DFT results

- Ca4Mg (P-421c), (001) surface, 11.5 Å film: DFT-LDA (remark: doubtful: it includes the strain energy of another functional's geometry) surface energy γ 0.6 J/m2